Computed values

amorphous InGaZnO4 (cooled at 270 K/ps), In atom (neighbours O at 2.09, 2.13, 2.17, 2.32 and 2.44 Å; H at 1.79 Å; nearest metal Ga at 2.98 Å; 1.79 Å from the defect) at an O vacancy holding one H (charge 0; as H on metal; the missing O was bonded to 2 In and 1 Ga; nearest metals Ga at 1.9 Å, In at 2.3 Å, Zn at 2.7 Å, In at 2.7 Å and In at 3.6 Å); r²SCAN (remark: a learned potential made the glass; it may ionize in a larger cell; this form is never the stable one in HSE06); s-projected atomic spin population (PAW sphere) 0.002 electrons; n_p↑ − n_p↓ within the atomic PAW sphere 0.004 electrons; d spin density integrated over the atom's PAW sphere 0.002 electrons
ordered Hf0.5Zr0.5O2 (Pc), substitutional W impurity at the Hf site, polar orthorhombic polymorph, (001) planes occupied alternately by hafnium and zirconium, defect with net charge -1, electron spin 3/2 and symmetry close to C1; r2SCAN on HSE06 geometries; net spin magnetization summed over all Hf sites 0.05 electrons; net spin magnetization summed over all O sites 0.64 electrons; net spin magnetization summed over all W sites 2.13 electrons; net spin magnetization summed over all Zr sites 0.19 electrons
(111) facet of Y2O3 in the bixbyite structure, hydroxylated to 3.1 bridging OH per nm², C atom (in C2H3O2; bonded to 3 H and C) of reacted acetic acid (split into C2H3O2 (on Y) and H (on O)), adsorbate coverage of 0.52 per nm²; PBEsol ΔSCF on r2SCAN+rVV10 geometries (remark: its lab check passed, but had no case like this; other products may be lower); BE(C 1s) relative to E_vac of the surface prior to adsorption (single-line experimental calibration) 289.90 eV
cadmium(II) telluride, substitutional Ta impurity at the Cd site, total spin moment of 0 μB in the +3 charge state and 1 μB in the +2 charge state; DD-r2SCAN (remark: such values missed their lab check); photon energy of vertical emission on electron capture at charge +3, if radiative 1.22 eV; vertical excitation energy from the defect level to the CBM, initial charge state +2 1.80 eV; vertical photoionization energy for hole emission from charge state +3 0.58 eV
diffusion of the interstitial F along the Σ3 (112)[1-10] symmetric tilt grain boundary in CsCl-type RhAl; GGA-PBEsol (remark: not checked against measurements); defect segregation energy with respect to bulk RhAl (negative = bound) -1.50 eV
titanium monosilicide (Pnma), P at an interstitial site, at 1 bar P2, assuming no compound formation; r²SCAN (remark: not checked against measurements); log₁₀ solubility of P (P/host atomic ratio) at 100 °C -33.8; log₁₀ solubility of P (P/host atomic ratio) at 400 °C -21.0; log₁₀ solubility of P (P/host atomic ratio) at 800 °C -14.9
1L CuInP2Se6 (CuInP2S6 prototype), at -2% biaxial strain, uniform polarization reversal at fixed lattice, starting with the dipole pointing up, s is the path length over all atoms; r2SCAN+rVV10 (remark: not checked against measurements); relative energy at s = 0.36 Å 20.8 meV per 10-atom cell; relative energy at s = 0.74 Å 40.3 meV per 10-atom cell; relative energy at s = 1.05 Å 45.0 meV per 10-atom cell; relative energy at s = 1.47 Å 59.2 meV per 10-atom cell; relative energy at s = 1.69 Å 56.0 meV per 10-atom cell; relative energy at s = 1.94 Å 46.7 meV per 10-atom cell
the reaction CO2* → CO* + O* on Sc/Si-terminated ScSi(010) (axes c < a < b); rev-vdW-DF2 (remark: not checked against measurements); reaction energy relative to isolated adsorbed species, without coadsorbate interactions -0.17 eV
a single Cu adatom at a B step (with a triangular microfacet) of Zr(0001); transition-state theory on RPBE with PBEsol's prefactor (remark: the same calculation in r2SCAN+rVV10 missed its lab check on barriers; the program warned about an electronic state; the slab's magnetism may be an artefact; the prefactor is assumed, and may be tenfold off); per-path rate constant for interlayer exchange down the step at 25 °C 760000 s⁻¹; per-path rate constant for interlayer exchange down the step at 100 °C 1.5e+07 s⁻¹; per-path rate constant for interlayer exchange down the step at 250 °C 4.2e+08 s⁻¹; per-path rate constant for interlayer exchange down the step at 400 °C 2.7e+09 s⁻¹
gold (Fm-3m), substitutional Ir solute on the Au site at a coherent (111) twin boundary; PBEsol on rescaled r2SCAN geometries (VASP) (remark: not checked against measurements); segregation energy at the site closest to the fault plane (negative = bound) 0.066 eV; E_seg at the most stable site near the fault, negative for binding 0.045 eV
α-Al2O3(0001) hydroxylated to 15.3 bridging OH/nm², reaction OH* + N2H4 → NHNH2* + H2O (surface group's replacement), periodic cell with a 1.37 nm² cross section; HSE06-D3(BJ)//r2SCAN+rVV10 (remark: the product isn't quite the equation's); calculated band gap of the thin slab after the reaction step (surface states included, any gas-phase product removed) 4.92 eV; top of the slab's occupied states referenced to vacuum after the step once any gaseous product has left -5.60 eV; vacuum-aligned lowest empty level of the slab after reaction and purge of any gaseous product -0.68 eV
tetragonal Hf0.5Zr0.5O2:Ga,P (P42/nmc, 6.25% Ga and 6.25% P relative to all cations), 0 GPa, Hf14Zr14Ga2P2O64 quasirandom supercell, single configuration; r²SCAN (remark: not checked against measurements; the tetragonal cell is distorted, and is tetragonal only on average); calculated bandgap (counting any defect levels) 4.63 eV
In2O3 in the amorphous phase, O atom (bonded to 4 In; 3.52 Å from the defect) at an O vacancy holding one H (charge -1; as H on metal; the missing O was bonded to 3 In; nearest metals In at 1.7 Å, In at 1.9 Å, In at 2.2 Å, In at 3.3 Å and In at 3.7 Å); r²SCAN (remark: not checked against measurements; a learned potential made the glass; the structure isn't a minimum in HSE06; it may ionize in a larger cell; metals trap two of the electrons, and in HSE06 such forms are almost never as stable as charge +1; without the cell's charged background, about 0.2 eV higher per unit of positive charge; with the core hole its sign may differ); initial-state oxygen 1s core-electron binding energy minus its mean value in the film without defects -0.16 eV; initial-state chemical shift of the O 1s XPS binding energy from the same atom's defect-free value -0.17 eV
indium gallium oxide (amorphous, 2 In per 1 Ga), Ga atom (bonded to 5 O; 3.07 Å from the defect) at an O vacancy (charge 0; the missing O was bonded to 2 In and 1 Ga; nearest metals Ga at 1.6 Å, In at 1.9 Å, In at 2.6 Å, Ga at 3.1 Å and In at 3.6 Å); r²SCAN (remark: not checked against measurements; a learned potential made the glass; with the core hole its sign may differ); initial-state gallium 1s core-electron binding energy minus its mean value in the film without defects 0.11 eV; initial-state chemical shift of the Ga 1s XPS binding energy from the same atom's defect-free value -0.02 eV
SiBr3I(ads) → SiBr3(ads) + I(ads) on Si-terminated Mo5Si3(110); r2SCAN+rVV10//rev-vdW-DF2 (remark: not checked against measurements); reaction energy relative to isolated adsorbed species, without coadsorbate interactions -1.81 eV
PtAl (P213), freestanding 0.73 nm thick membrane with (100) surface orientation, made, thickness: 6 atomic layers, both terminations: Al/Pt, cut 0.92 Å above the next Al/Pt layer, top-face adsorbate: O (ordered, 4.2 atoms/nm²), T: 300 K, current: in-plane <100> axis of higher conductance; PBEsol + non-self-consistent spin-orbit coupling on rescaled r2SCAN geometries (remark: not checked against measurements); ballistic conductance per unit width 3.04 G₀/nm; Sharvin conductance per unit area 0.323 ×10¹⁵ S/m²; bulk-normalized ballistic conductance per area 1.63; σ/σ_bulk (same constant τ) 1.06; ballistic conductance normalized to the clean-film value in the same crystallographic direction 0.722
ordered Mg0.75Cd0.25Te (P-43m), substitutional Y impurity at the Mg site, alloy with ordered site occupancies; r2SCAN+rVV10; Bader charge of the Y atom in charge state +1 1.87 e; Bader charge of the Y atom in charge state -1 1.79 e
reaction MoCp(CO)2(NO)* → MoCp(CO)2* + NO* on Mo(110) precovered with 9.1 CO per nm², simulation cell of 1.75 nm² in the surface plane; optB88-vdW//rev-vdW-DF2 (remark: the same calculation in rev-vdW-DF2 missed its lab check on clean surfaces' barriers; an adsorbed state may be short-lived; the barrier may be too high, as the path starts above the reactants' lowest state; the saddle has no imaginary mode on a rigid slab; a lower path, on which other bonds change too, may exist); activation energy from the adsorbed reactant 1.82 eV
triniobium aluminide (Pm-3n), unsupported nanowire of diameter 0.77 nm with its axis along [111], made, 24-atom Al6Nb18 repeat unit; RPBE on rescaled r2SCAN geometries (remark: functionals differ widely on its moments); density of states at the Fermi level 1.27 states/(eV atom)
amorphous indium gallium zinc oxide with an atomic ratio of In:Ga:Zn = 1:3:6, O atom (bonded to 1 In, 1 Ga and 1 Zn; 3.79 Å from the defect) at an O vacancy holding two H (charge +2; as one H on metal and a hydroxyl; the missing O was bonded to 2 Ga and 1 Zn; nearest metals Ga at 1.8 Å, Ga at 1.9 Å, Zn at 2.6 Å, Zn at 3.2 Å and Ga at 3.4 Å); LAK on r2SCAN geometries (remark: such values missed their lab check; a learned potential made the glass); ¹⁷O quadrupole coupling C_Q (eQV_zz/h) 3.38 MHz
β-trisilicon tetranitride, C–B complex (C_N–B_Si), N site, CN = 3 (Si), d_avg = 1.74 Å, M = 1 μB (q = -1), 0 μB (q = -2), metastable at q = -1; HSE06 (remark: the pair isn't bound at some charges; such barriers missed their lab check, and real ones can be far lower); classical electron capture barrier at charge -1 from the configuration coordinate diagram 1.33 eV; non-radiative electron-capture barrier by Marcus theory, starting from charge state -1 1.12 eV; Marcus barrier for hole capture in charge state -2 1.63 eV
hydroxylated (111)-oriented MgO slab with 13.1 bridged OH groups per nm², Si atom (in SiH2; bonded to 2 H, and to 2 O of the surface) of reacted SiH2Cl2 (split into SiH2 (on O) and 2 × Cl (with no bond to the surface)), adsorbate coverage of 1.09 per nm²; r2SCAN+rVV10 (remark: other products may be lower); shortest Si–H bond length 1.46 Å; largest bonded Si–H distance 1.47 Å; silicon–oxygen bond distance to the surface 1.69 Å; perpendicular height above the outermost heavy atom of the adsorbate-free substrate 1.5 Å
perovskite BaTiO3:Bi,Sc (1 Bi_Ba + 1 Sc_Ti per 8 f.u.), 1 SQS cell, unstressed, sp. gr. R3m, a_pc ≤ b_pc ≤ c_pc; GGA-PBEsol (remark: not checked against measurements); lattice parameter a 4.006 Å; b lattice parameter 4.006 Å; c-axis length 4.006 Å; volume per formula unit 64.30 Å3; ⟨B–X–B⟩ angle (B = octahedral cation, X = bridging anion) 171.0 degrees; largest absolute difference between a cell angle and 90° 0.3 degrees
H-terminated Ge(111) (one H per surface Ge atom), etch step (*Ge)3GeH + MeOH(g) → (*Ge)3Ge(OCH3) + H2(g) (MeOH replacing H), periodic slab with a lateral area of 1.25 nm²; r2SCAN+rVV10; change in outward dipole moment per cell from the initial surface to the transition state 0.12 e Å; Hirshfeld charge of the reacting Ge in the TS 0.15 e; Hirshfeld charge of the reacting O in the TS -0.16 e; dipole moment change Δμ_z per cell (z pointing out of the surface, after minus before the step, any volatile product removed) 0.01 e Å